Simulation summary

## AlSb (F-43m), O on Sb's site at the Al core of the 90° Shockley partial, Burgers vector 1/6⟨112⟩, line along ⟨110⟩, glide plane (111), core structure: glide set, with the double-period reconstruction, one defect per 17.5 Å of line
DFT (r2SCAN) results
remark: not checked against measurements
charge transition level ε(+1/-1) in the bulk, relative to the VBM: 0.53 eV

## cubic C (No. 227), interstitial H at the perfect 60° dislocation, Burgers vector 1/2⟨110⟩, line along ⟨110⟩, glide plane (111), core structure: glide set, with a 5/7 ring and its core atoms paired along the line, one defect per 10.1 Å of line
DFT (r2SCAN) results
remark: not checked against measurements
Fermi level above the bulk VBM at which the defect at the core changes between charge states +1 and 0: 0.21 eV
Fermi level above the bulk VBM at which the defect at the core changes between charge states 0 and -1: 2.47 eV
charge transition level ε(+1/0) in the bulk, relative to the VBM: 1.00 eV
charge transition level ε(0/-1) in the bulk, relative to the VBM: 3.39 eV

## InP (F-43m), Be on In's site at the perfect screw dislocation, Burgers vector 1/2⟨110⟩, line along ⟨110⟩, core structure: glide set, reconstructed with a double period, one defect per 16.7 Å of line
DFT (r2SCAN) results
remark: not checked against measurements
Fermi level above the bulk VBM at which the defect at the core changes between charge states +1 and -1: 0.66 eV

## hexagonal SiC (No. 186), W on Si's site at the Si core of the basal 30° Shockley partial, 4H polytype, Burgers vector 1/3⟨1-100⟩, line along ⟨11-20⟩, glide plane (0001), core structure: glide set, with its core atoms paired along the line, one defect per 12.3 Å of line
DFT (r2SCAN) results
remark: not checked against measurements
Fermi level above the bulk VBM at which the defect at the core changes between charge states +2 and +1: 0.51 eV
Fermi level above the bulk VBM at which the defect at the core changes between charge states +1 and 0: 1.42 eV
charge transition level ε(+2/+1) in the bulk, relative to the VBM: 0.76 eV
charge transition level ε(+1/0) in the bulk, relative to the VBM: 1.34 eV

## Si (Fd-3m), interstitial Mo at the Frank partial of vacancy type, Burgers vector 1/3⟨111⟩, line along ⟨110⟩, fault plane (111), core structure: 5/7 ring, with every atom fourfold, one defect per 15.4 Å of line
DFT (r2SCAN) results
remark: not checked against measurements
charge transition level ε(+1/0) in the bulk, relative to the VBM: 0.08 eV